DFT results

r²SCAN-D4/SMD//B3LYP-D4 predicts that the aqueous cleavage of the Si-N bond of Si(NH2)2(OH)-NHSiH3 (a cluster model of silicon nitride) by NH2OH (by its O) (3 added explicit waters, c(etchant) = 1 mol/L, along the associative path) (remark: this method missed its lab check; in ωB97M-V/SMD it lies below a neighboring minimum, so is no barrier from that side) has a Gibbs energy of the second transition state relative to the separated reactants (H transfer, 25 °C) of 2.2 kJ/mol.

ωB97M-V/SMD//B3LYP-D4 gives hydrolysis of the Si–N bond in the silicon nitride cluster model Si(NH₂)₂F-NHSiH₃ by water in aqueous solution (1 further explicit water, in pure water, associative path) (remark: this method missed its lab check; in ωB97M-V/SMD it lies below a neighboring minimum, so is no barrier from that side) a Gibbs energy of the second transition state relative to the separated reactants (H transfer, 25 °C) of 41.9 kJ/mol and a Gibbs energy of the third transition state relative to the separated reactants (H transfer, 25 °C) of 42.4 kJ/mol.

PBE0-D3(BJ)/SMD//B3LYP-D4 gives the aqueous cleavage of the Si-N bond of SiF3-NH2 (a cluster model of silicon nitride) by HF (3 further explicit waters, etchant at 1 mol/L, associative path) (remark: this method missed its lab check; in ωB97M-V/SMD it lies below a neighboring minimum, so is no barrier from that side) a Gibbs energy of the second transition state relative to the separated reactants (H transfer, 25 °C) of -15.8 kJ/mol.

PBE0-D3(BJ)/SMD//B3LYP-D4 predicts that the aqueous cleavage of the Si-O bond of SiF2-O in the ring SiF2O(SiH2O)2 (a cluster model of strained SiO2) by HF with H3O⁺ (associative mechanism, 3 additional explicit waters, preformed etchant complex at 1 mol/L) (remark: this method missed its lab check; in ωB97M-V/SMD it lies below a neighboring minimum, so is no barrier from that side) has a Gibbs energy of the second transition state relative to the separated reactants (H transfer, 25 °C) of 40.5 kJ/mol and a Gibbs energy of the third transition state relative to the separated reactants (Si-O breaks, 25 °C) of 40.3 kJ/mol.

PBE0-D3(BJ)/SMD//B3LYP-D4 predicts that the aqueous cleavage of the Si-O bond of Si(CH=CH2)(OH)2-OSiH3 (a cluster model of a low-k film or a silane's monolayer) by water (helped by H3PO4) (3 added explicit waters, c(etchant) = 1 mol/L, along the associative path) (remark: this method missed its lab check; in ωB97M-V/SMD it lies below a neighboring minimum, so is no barrier from that side) has a Gibbs energy of the second transition state relative to the separated reactants (H transfer, 25 °C) of 76.2 kJ/mol.

ωB97M-V/SMD//B3LYP-D4 gives the cleavage of the Si–N bond by aqueous HF₂⁻ in the Si(CH₃)(NH₂)₂-NHSiH₃ cluster model of SiCN (3 added explicit waters, c(etchant) = 1 mol/L, along the associative path) (remark: this method missed its lab check; in ωB97M-V/SMD it lies below a neighboring minimum, so is no barrier from that side) a Gibbs energy of the second transition state relative to the separated reactants (2 H transfers, 25 °C) of 49.4 kJ/mol and a Gibbs energy of the third transition state relative to the separated reactants (H transfer, 25 °C) of 47.5 kJ/mol.

r²SCAN-D4/SMD//B3LYP-D4 predicts that the aqueous cleavage of the B-O bond of B(OH)2-OSi(OH)3 (a cluster model of borosilicate glass) by water (helped by ethylenediamine) (3 added explicit waters, c(etchant) = 1 mol/L, along the associative path) (remark: this method missed its lab check; in ωB97M-V/SMD it lies below a neighboring minimum, so is no barrier from that side) has a Gibbs energy of the second transition state relative to the separated reactants (2 H transfers, 25 °C) of 5.6 kJ/mol.

r²SCAN-D4/SMD//B3LYP-D4 predicts that the aqueous cleavage of the Si-N bond of Si(NHSiH3)2F-NHSiH3 (a cluster model of silicon nitride) by HO2⁻ (keeping its O-O bond) (3 added explicit waters, c(etchant) = 1 mol/L, along the associative path) (remark: this method missed its lab check; in ωB97M-V/SMD it lies below a neighboring minimum, so is no barrier from that side) has a Gibbs energy of the second transition state relative to the separated reactants (H transfer, 25 °C) of 6.0 kJ/mol.

ωB97M-V/C-PCM//B3LYP-D4 predicts that the Ge–Ge bond-breaking reaction between water and GeH₂(GeH₃)-GeH₃ (a cluster representing germanium) under aqueous conditions with H₃PO₄ as the assisting species (microsolvated by 3 additional H2O, c(etchant) = 1 mol/L, direct path without an adduct) (remark: this method missed its lab check; in ωB97M-V/SMD it lies below a neighboring minimum, so is no barrier from that side) has a Gibbs energy of the second transition state relative to the separated reactants (H transfer, 25 °C) of 164.7 kJ/mol.

ωB97M-V/C-PCM//B3LYP-D4 gives the H₃O⁺-promoted hydrolysis of the Si–N bond of the Si3N4 model cluster Si(NHSiH₃)(OH)₂-NHSiH₃ in water (3 added explicit waters, c(etchant) = 1 mol/L, along the associative path) (remark: this method missed its lab check; in ωB97M-V/SMD it lies below a neighboring minimum, so is no barrier from that side) a Gibbs energy of the second transition state relative to the separated reactants (H transfer, 25 °C) of 36.2 kJ/mol and a Gibbs energy of the third transition state relative to the separated reactants (H transfer, 25 °C) of 43.9 kJ/mol.

LC-ωPBE-D3(BJ)/SMD//B3LYP-D4 predicts that HF₂⁻-induced Si–Si cleavage of Si(SiH₃)₂(OH)-SiH₃ in water (cluster model for Si) (3 added explicit waters, c(etchant) = 1 mol/L, along the associative path) (remark: this method missed its lab check; no saddle was found, so a constrained structure stands in for it) has a Gibbs energy of the second transition state relative to the separated reactants (Si-Si breaks, 25 °C) of 97.6 kJ/mol.

ωB97M-V/C-PCM//B3LYP-D4 gives the aqueous oxidation of the Si-H bond of Si(OSiH3)(SiH3)(OH)-H (a cluster model of silicon with oxygen) by HO2⁻ (3 additional explicit water molecules, 1 M etchant, stepwise oxidation) (remark: this method missed its lab check; probably too high, as this functional overestimates saddles with a long O-O bond) a Gibbs energy of the second transition state relative to the separated reactants (H-O forms, Si-H breaks and O-O breaks, 25 °C) of 37.9 kJ/mol.